DFT results

formula & symmetry & case & functional & remark & result \\
\hline
Mo1 Re1 S2 Te2 & No. 44 & (110) surface plane, 10.0 Å thick film & r2SCAN+rVV10 & - & ionization potential 4.77 eV \\
O3 Sc2 & No. 12 & (100) surface plane, 11.3 Å thick film & MS2 & doubtful: it includes the strain energy of another functional's geometry & surface energy 1.07 J/m² \\
Hf1 N7 Nb1 Ta1 Zr4 & No. 8 & - & GGA-PBEsol & doubtful: it includes the strain energy of another functional's geometry & energy of mixing from HfZr4Nb2N7 and HfZr4Ta2N7 in the C2/m structure -0.528 meV/atom \\
Al3 N4 Y1 & No. 12 & (100) surface plane, 9.9 Å thick film & HSE06@PBE & - & ionization potential 4.64 eV \\
Hf1 Se4 Ta1 & No. 10 & - & PBE+D3(BJ) & - & mean spacing of the layers 6.089 Å \\
Ge4 Mo3 Si4 W1 & No. 99 & neutral W-on-Mo antisite (next to 5 Ge and 5 Si), pure-element reservoirs, 24-atom supercell & WC & doubtful: it includes the strain energy of another functional's geometry & formation energy 0.54 eV \\
R8 Ge & - & (10$\bar{1}$0) surface plane, 6.5 Å layer with hydrogen surface passivation & GGA-PBE & - & calculated smallest direct gap 0.869 eV \\
Cu2ZnTiSe4 & C2 & - & GGA-PBEsol & - & volume 21.5 Å³ per atom \\
Hf1 Ni1 Si2 & No. 31 & - & GGA-PBE & - & density of states within about 0.2 eV of the Fermi level 0.273 states/eV per atom \\
Ge1 Mo1 Si5 W2 & No. 8 & (010) surface plane, 9.1 Å thick film & GGA-PBEsol & - & surface energy 2.39 J/m² \\
SnPt2S2Te4 & - & sheet & r²SCAN & - & electron affinity 4.26 eV \\
C1 N2 Ti3 & No. 164 & Se substituting for N, 1 out of 8 & GGA-PBE & - & lattice constant a 3.088 Å; lattice constant c 7.576 Å; mean distance from the doped site to its 6 nearest neighbours 2.405 Å; change in volume per atom 6.545 % \\
W2MoSi6 & C222 & (001) surface, 6.6 Å film & GGA-PBE & - & work function 4.29 eV \\
C1 Li4 N3 P1 Si1 & No. 38 & - & r²SCAN & - & mean electron effective mass 0.60 electron masses \\
Al2 In1 O6 Sc1 & No. 164 & Cl substituting for O (site 2 of 3), 1 out of 24 & LDA & doubtful: it includes the strain energy of another functional's geometry & substitution energy 5.71 eV \\
SbOBr3 & C2/m & neutral Sb interstitial, 30-atom cell & rVV10 & doubtful: the average over energy may be far from the value at the Fermi level itself, and can even change the other way & density of states within about 0.4 eV of the Fermi level 0.310 states/eV per atom \\